[rev-vdW-DF2//r²SCAN+rVV10] surface-fluorinated α-Al₂O₃(0001), 15.3 F nm⁻², ligand transfer F* + Si(CH3)3(NMe2) → NMe2* + SiF(CH3)3, which hands NMe2 to a top Al atom (originally bonded to 3 O and 3 F), 1.37 nm² cell (remark: not checked against measurements): adsorption energy before reaction (negative if bound) = -0.42 eV, ΔE_r between separated reactants and separated products, surface in its lowest-lying structure found = 0.95 eV
[ωB97M-V//ωB97X-D3(BJ)] gas-phase ion-pair formation e⁻ + Mo(EtCp)(CO)(NO) → Mo(CO)(NO)⁺ + EtCp⁻ + e⁻ (remark: not checked against measurements; the double hybrid and the other functionals disagree; spin-contaminated): thermochemical onset at 0 K = 9.82 eV
[DD-PBE0 on r²SCAN+rVV10 geometries] oxygen-deficient Sr-doped rutile TiO₂ (1 Ti-site Sr and 1 O vacancy in 8 f.u.), lowest arrangement found, stress-free, space group Cm (remark: not checked against measurements): computed bandgap energy = 4.39 eV
[transition-state theory on optB88-vdW//r²SCAN+rVV10] amorphous TiO₂ with 4.1 OH per 100 Å² of surface, HfCl4 adsorbed on a full inhibitor layer of butanethiol (bound by BuSH + OH* → C4H9S* + H2O; 2.7 per nm²), less one molecule per cell,, 1.46 nm² cell, gas at 10 Pa (remark: not checked against measurements; one patch of a glass that a learned potential made; with estimated vibrations): log₁₀ of the equilibrium fractional surface coverage of the undissociated molecule at 250 °C, reactions excluded = 0.0
[DFT (r2SCAN)] face-centered cubic gold, diffusion of the Ge_Au-V_Au complex, path: the lowest for long-range travel (remark: a rival form or path lies close; the same calculation in PBEsol missed its lab check): lowest eigenvalue of the saddle-point elastic dipole tensor relative to the orientation-averaged ground state (positive for lattice expansion) = 0.7 eV, second-largest eigenvalue of the migration dipole tensor P_sad − ⟨P_gs⟩, ground state averaged over its orientations, positive sign for dilation = 0.8 eV, ΔP_max, largest principal elastic dipole of the transition state after subtracting the orientation-averaged ground-state dipole (positive for dilatation of the crystal) = 4.8 eV
[BEEF-vdW on rescaled rev-vdW-DF2 geometries] one titanium atom incorporated on the silicon sublattice of ScSi at 5.4 Å below the scandium-terminated (010) face, axes c < a < b (remark: the same calculation in rev-vdW-DF2 missed its lab check on pure metals; run without spin, though it may be magnetic): substitutional formation energy E_form (Ti supplied by solid titanium, Si removed to solid silicon) = 3.06 eV
[RPBE//rev-vdW-DF2] Ta(CH3C(CH2)(CH3)N)(N(CH3)2)3 adsorbed on N-terminated ε-TaN(10-11) (remark: the same calculation in rev-vdW-DF2 missed its lab check): formation energy relative to Ta(s), CH₄(g), NH₃(g) and H₂(g) = 9.15 eV
[r²SCAN+rVV10] otherwise H-saturated 4H-SiC(0001̄), reaction NH3(g) → NH2* + H* (dissociative adsorption) at two neighbouring top atoms (bare C and bare C), 0.98 nm² cell: d(N–C) at the TS (bond formed) = 1.52 Å, d(H–C) at the TS (bond formed) = 1.72 Å, TS bond length of the N–H bond that is cleaved = 1.21 Å, lower bound on the imaginary frequency of the transition state = 749 cm^-1